We ran DFT-r2SCAN on cubic SnNb (space group P2$_{1}$3) and found that its enthalpy of formation is -0.11 eV atom⁻¹.